First-principles data

Re3CN (P63mc) / r²SCAN / bulk modulus B 409 GPa
Y3AlN2 (P63/mmc) / r²SCAN / bulk modulus B 109 GPa
Cd₂Se₃S (Pc) / r2SCAN+rVV10 / bulk modulus B 63 GPa
delta-germanium disulfide / r2SCAN+rVV10 / bulk modulus B 18 GPa; vs observed: GeS2 (amorphous): bulk modulus = 13.5 GPa
La3Cu3Bi2Sb2 (I213) / r2SCAN+rVV10 / bulk modulus B 74 GPa
double perovskite barium manganese tungstate / r2SCAN+U / bulk modulus B 135 GPa
Y₃InN₂ (P6₃/mmc) / r²SCAN / bulk modulus B 107 GPa
ScTiRuIr (F4̄3m) / r²SCAN / bulk modulus B 203 GPa
NaPd₃HgPb₄ (P6/mmm) / r²SCAN / bulk modulus B 52 GPa
MgAl₂Nb₄O₁₀ (Pnnm) / r²SCAN / bulk modulus B 172 GPa
Mg7CrS8 (I4/mmm) / r²SCAN / bulk modulus B 80 GPa
In2Te5(I) (Cc) / r2SCAN+rVV10 / bulk modulus B 19 GPa
Pd₂Cu₃ (I4/mmm) / r²SCAN / bulk modulus B 172 GPa
TlLa₂I₂ (P3̄m1) / r2SCAN+rVV10 / bulk modulus B 22 GPa
FeCoSi2 (P21) / r²SCAN / bulk modulus B 233 GPa
ScMo₂C₃ (P6₃/mmc) / r²SCAN / bulk modulus B 286 GPa
PdSi₄O₉N₂ (P1̄) / r2SCAN+rVV10 / bulk modulus B 35 GPa
Li4W3O8 (R3m) / GGA-PBEsol / bulk modulus B 140 GPa
NaSc₂Se₃ (P3̄m1) / r²SCAN / bulk modulus B 56 GPa
Mg₂HgAs₂ (I4₁/acd) / r²SCAN / bulk modulus B 52 GPa
Mg₃NbN₃F (Pm3̄m) / r²SCAN / bulk modulus B 196 GPa
BaGa₃AlThN₆ (P1) / GGA-PBEsol / bulk modulus B 137 GPa
SiTe₄ (P4̄) / r2SCAN+rVV10 / bulk modulus B 18 GPa
cadmium diarsenide (CdAs₂) (I4₁22) / r²SCAN / bulk modulus B 44 GPa
CdZn₂I₆ (Pc) / r2SCAN+rVV10 / bulk modulus B 9 GPa
trititanium pentoxide (Ti₃O₅) (C2/m) / r2SCAN+U / bulk modulus B 138 GPa
LaSbSe (P4/nmm) / r2SCAN+rVV10 / bulk modulus B 69 GPa
GeSi5 (I-4m2) / r2SCAN+rVV10 / bulk modulus B 95 GPa
AgRhSe2 (R3m) / r2SCAN+rVV10 / bulk modulus B 91 GPa
Sr4Bi3PaO12 (P-1) / r²SCAN / bulk modulus B 120 GPa
lead zirconate (PbZrO₃) (R3c) / r²SCAN / bulk modulus B 82 GPa; vs observed: PbZrO3 (orthorhombic (I), Pbam): bulk modulus = 154 GPa (Birch-Murnaghan fit with K' fixed at 4, high-pressure X-ray diffraction)
Bi₄SiTe₇ (P3̄m1) / r2SCAN+rVV10 / bulk modulus B 32 GPa